Computed values

- Mg4As2Te (R-3m), interstitial H: r²SCAN, against HSE06's band edges position of the defect's donor level below E_CBM 0.59 eV, energy of the defect's acceptor level (E_VBM = 0) 0.75 eV, deepest defect level measured from the nearest band edge 0.59 eV, defect formation energy of interstitial hydrogen in the +1 charge state for EF at the top of the valence band 1.17 eV
- monoclinic La4Zn3W3O18 (C2), Cd on the La site: r²SCAN, against HSE06's band edges position of the defect's donor level below E_CBM 3.14 eV, Cd acceptor level above the valence band maximum 0.97 eV, deepest defect level measured from the nearest band edge 0.97 eV